Computed values

According to DFT (r2SCAN), Si on Ge's site next to interstitial Li in diamond-cubic Ge (Fd-3m) (at the measured lattice, charge +1, C2v symmetry) has a ⟨d(Li–Ge)⟩ (defect Li, 4 neighbors, 64-site cell, 1 k-point) of 2.527 Å, a ⟨d(Si–Ge)⟩ (defect Si, 4 neighbors, 64-site cell, 1 k-point) of 2.426 Å and a net spin magnetic moment of 0 μB.